B1 lead sulfide
functional: PBE
highest zone-center phonon frequency with LO-TO splitting: 204 cm^-1
LO phonon frequency at Γ: 204 cm^-1
lab value: zone-centre LO phonon 212 cm⁻¹ (NaCl type, 300 K)

chalcopyrite ZnGeP2 (space group I-42d)
functional: r2SCAN+D4
highest zone-center phonon frequency with LO-TO splitting: 407 cm^-1

YLF (space group I4<sub>1</sub>/a, no. 88)
functional: PBE0
highest zone-center phonon frequency with LO-TO splitting: 576 cm^-1

double perovskite barium magnesium tungstate
functional: r2SCAN+rVV10
highest zone-center phonon frequency with LO-TO splitting: 819 cm^-1

zinc-blende gallium phosphide
functional: HSE06+D3
highest zone-center phonon frequency with LO-TO splitting: 416 cm^-1
LO phonon frequency at Γ: 416 cm^-1
lab value: zone-centre LO phonon 403 cm⁻¹ (approximate, 430 nm particles with bulk-like spectrum, Raman scattering)

K2SO4 (space group Pnma)
functional: PBEsol, harmonic, on the crystal relaxed again in that
highest zone-center phonon frequency with LO-TO splitting: 1166 cm^-1

wurtzite AlN (space group P63mc)
functional: r2SCAN+rVV10
highest zone-center phonon frequency with LO-TO splitting: 928 cm^-1
lab value: zone-centre LO phonon 912 cm⁻¹ (hexagonal, single crystal, E1, infrared spectroscopy)

β-Mo<sub>2</sub>Bi<sub>2</sub>O<sub>9</sub>
functional: BLYP
highest zone-center phonon frequency with LO-TO splitting: 891 cm^-1

wakefieldite (yttrium orthovanadate)
functional: r2SCAN+rVV10
highest zone-center phonon frequency with LO-TO splitting: 974 cm^-1

rock-salt lanthanum monosulfide (space group Fm-3m, no. 225)
functional: revTPSS
remark: the same as without the splitting, since it is a metal in revTPSS
highest zone-center phonon frequency with LO-TO splitting: 266 cm^-1

rock-salt calcium oxide (space group Fm-3m, no. 225)
functional: r2SCAN
highest zone-center phonon frequency with LO-TO splitting: 563 cm^-1
LO phonon frequency at Γ: 563 cm^-1
lab value: zone-centre LO phonon 557 cm⁻¹ (NaCl type)

rock-salt lithium bromide
functional: r2SCANh
highest zone-center phonon frequency with LO-TO splitting: 336 cm^-1
LO phonon frequency at Γ: 336 cm^-1
lab value: zone-centre LO phonon 325 cm⁻¹ (NaCl type, infrared reflectivity oscillator fit)